Calculations on a P atom (bonded to N and 2 Ta of the surface) of reacted PCl3 (split into P (on N and Ta) and 3 × Cl (on Ta)) on TaN(100) (cubic, clean, distorted) (θ = 0.65 nm⁻²) with r2SCAN ΔSCF on r2SCAN+rVV10 geometries (remark: its lab check passed, but had no case like this; the thin slab distorts; the surface is metastable, as it has a lower form; the slab is probably too thin, so it may be 0.4 eV off; other products may be lower) yield a core-level P 2p3/2 binding energy (from the Fermi level, calibrated to one measured line) of 128.98 eV.
With RPBE ΔSCF on r2SCAN+rVV10 geometries, we obtain for a P atom (bonded to 3 Cl, and to Ru of the surface) of intact adsorbed PCl3 on Ru(0001), with a quarter layer of O in hcp hollows (2×2) (coverage 0.99 per nm²) (remark: its lab check passed, but had no case like this; at best metastable, as a reacted form is lower) a core-level P 2p3/2 binding energy (from the Fermi level, calibrated to one measured line) of 132.00 eV.
Calculations on a surface P atom (bonded to In, and to 3 O of the adsorbate; 0.5 Å above the adsorbate-free surface's top heavy atom) beside reacted RuO4 (split into O3Ru (on In and P) and O (on In and P)) on clean (110) surface of InP (θ = 0.68 nm⁻²) with HSE06 ΔSCF on r2SCAN+rVV10 geometries (remark: its lab check passed, but had no case like this; other products may be lower) yield a core-level P 2p3/2 binding energy (from the vacuum level of the adsorbate-free surface, calibrated to one measured line) of 137.35 eV and a core-level P 2p3/2 binding-energy shift (relative to the substrate's own line) of 4.01 eV.